Calculated properties

r2SCAN+rVV10 gives a single Ir adatom at a B-type step on Ir(111) with Ti in every other edge site (remark: this method missed its lab check on metal adatoms; the added element's arrangement is assumed; one such structure, met by chance) an adsorption energy of the atom from vacuum, after it has incorporated into or reconstructed the surface of -7.140 eV. DD-RSH-CAM predicts that a Cr-for-Ti substitution (Cr_{Ti}) in cubic SrTiO3 (remark: less sure for a partly filled d or f shell; this method missed its lab check) has a (2+/0) CTL above the VBM of 0.66 eV, a (2+/0) CTL below the CBM of 3.61 eV, an acceptor ionization energy (0/−) of 1.00 eV and a (0/−) CTL below the CBM of 3.27 eV. scalar-relativistic Hartree-Fock predicts that an isolated neutral Sc–Ti atom pair (lowest electronic state found, relative to the separated-atom limit) (remark: not checked against measurements) has an interaction potential at an internuclear distance of 0.2 Å of 8865.1 eV, an interaction potential at an internuclear distance of 0.25 Å of 5577.4 eV, an interaction potential at an internuclear distance of 0.3 Å of 3659.1 eV, an interaction potential at an internuclear distance of 0.35 Å of 2480.4 eV, an interaction potential at an internuclear distance of 0.4 Å of 1728.9 eV and an interaction potential at an internuclear distance of 0.45 Å of 1246.4 eV. r2SCAN+rVV10 gives the etch step (*Si)2(*SiCl)SiCl + Cl2(g) → (*Si)(*SiCl)SiCl2 + *SiCl (Cl2 breaking the Si-Si back bond) on Si(100)-(2×1) surface with every surface dimer terminated by one Cl per atom (1.18 nm² surface cell) (remark: not checked against measurements) an initial-state adsorption energy E_ads (negative values indicate binding) of -0.15 eV and an E(product) − E(separated reactants) of -1.58 eV. HSE06 on r2SCAN+rVV10 geometries gives silicon-doped ZrO2 in the polar Pca2_1 phase, Si on 6.25% of cation sites (epitaxially strained to the (001) plane of the polar phase at +2% biaxial strain, in its own lowest-energy orientation, single Zr30Si2O64 SQS) (remark: not checked against measurements; the best-oriented polar phase is strongly distorted) a theoretical electronic band gap (counting any defect levels) of 5.50 eV. r2SCAN ΔSCF gives interstitial H next to interstitial O in monoclinic ZrO2 (P21/c) (charge +1, on the O site with 3 Zr at 2.05 to 2.16 Å, atom: O with 1 H at 0.98 Å, 3 Zr at 2.20 to 2.31 Å and 2 O at 2.54 to 2.57 Å, 1.0 Å from the defect) (remark: such values missed their lab check) a ΔE_B(O 1s) relative to the same site in the perfect lattice of 2.25 eV, an O 1s core-level shift with respect to the site-averaged pristine bulk value of 2.03 eV, an initial-state term of ΔE_B(O 1s) (defective minus perfect crystal, same site) of 1.51 eV and a final-state contribution to the O 1s core-level shift relative to the same site in the perfect crystal of 0.74 eV. rev-vdW-DF2 predicts that the band of the bend of OH bonded to two Hf (the lower in wavenumber of 2 such; 2 modes per cell) at the reacting site before the step O-H* + Hf(OMe)4 → O-Hf(OMe)3* + MeOH on hydroxylated m-HfO2(-111) with 2.3 terminal and 2.3 bridging OH groups per nm² (cell area 1.3 nm²) (remark: not checked against measurements) has an integrated IR absorption intensity per cell, polarised along the surface normal of 49 km/mol. HSE gives As in an interstitial position (As_{i}) in B1 MgO (remark: the guest may have taken a host atom's site; this charge state isn't settled) a nearest-neighbour As–Mg distance, charge state -3 of 2.30 Å. B2GP-PLYP-D3(BJ)//ωB97X-D3(BJ) predicts that the gas-phase dissociative electron attachment e⁻ + PtI → Pt⁻ + I (remark: not checked against measurements; includes a large, rough spin-orbit shift) has a 0 K thermochemical threshold energy of 0.57 eV. optB88-vdW//r2SCAN+rVV10 predicts that the reaction Ru(chd)(CO)3 → C9H7O3Ru* + H* (by C-H scission; Ru(chd)(CO)3 = tricarbonyl(1,3-cyclohexadiene)ruthenium) at a full inhibitor layer of trimethoxy(propyl)silane (bound by Si(nPr)(OMe)3 → SiC6H15O3* + ½ H2; 1.9 per nm²) on clean Ru(0001) surface (1.57 nm² supercell) (remark: not checked against measurements; an unconfirmed saddle; the inhibitors move aside, over an unknown barrier) has a TS energy relative to separated reactants of 0.89 eV, a surface reaction barrier starting from the adsorbed state of 1.72 eV and a shift of the transition-state energy by the inhibitor, inhibited less uninhibited surface, each at its best site of 3.02 eV. r2SCAN+rVV10//rev-vdW-DF2 predicts that a layer of atomically adsorbed carbon on the (010) face of NiSi terminated by Ni and Si (indexed with b < a < c) (surface cell area 1.16 nm²) (remark: not checked against measurements; the surface itself rearranges; at best metastable in rev-vdW-DF2) has an integral formation energy per adsorbate at 12.1 nm⁻², CH4(g)/H2(g) references of 2.67 eV and an integral formation energy per adsorbate at 13.9 nm⁻², CH4(g)/H2(g) references of 2.83 eV. optB88-vdW//rev-vdW-DF2 gives CHCHCHCHCH* on Mo(110) (remark: the same calculation in rev-vdW-DF2 missed its lab check) an E_f (vs. CH4(g), H2(g)) of 3.10 eV. r²SCAN predicts that S substituting for Sc at the coincidence interface of Al3Sc(111) with N-terminated WC-type TaN(0001) (substituting on the most open Sc site, one solute atom per 0.87 nm², matched at 1:4 surface cells, rotated by 0°, TaN strained by -1.6% and -1.6%) (remark: not checked against measurements; an idealized interface, with no sites tried inside the TaN) has an E_seg vs. substitutional solute in bulk Al3Sc (E_seg < 0: segregation favored) of -0.92 eV. HSE06 on r2SCAN+rVV10 geometries predicts that rocksalt Al0.67Sc0.33N with O on 12.5% of the anion sites and compensating vacancies on 4.17% of the cation sites (zero external stress, random alloy modelled by one Al30Sc16N42O6 SQS) (remark: this method missed its lab check) has a theoretical electronic band gap (counting any defect levels) of 2.78 eV. LAK on r2SCAN geometries predicts that an O atom (bonded to 1 In, 1 Ga and 1 Zn; 2.89 Å from the defect) at an O vacancy (charge +2; the missing O was bonded to 1 In, 1 Ga and 1 Zn; nearest metals In at 2.2 Å, Ga at 2.4 Å, Zn at 2.7 Å, Zn at 2.8 Å and In at 3.2 Å) in a-InGaZnO4 (remark: such values missed their lab check; a learned potential made the glass) has a C_Q (e²qQ/h) of ¹⁷O of 3.62 MHz. HSE06-D3(BJ)//r2SCAN+rVV10 gives the reaction H2O(g) → OH* + H* (dissociative adsorption) at the two atoms of one dimer (bare As and bare As) on adsorbate-free GaAs(001)-β2(2×4) (dimer in the top layer, surface cell of 2.55 nm²) (remark: not checked against measurements) a binding energy before reaction (negative if bound) of -0.83 eV and an energy of the product relative to the separated reactants of 1.20 eV.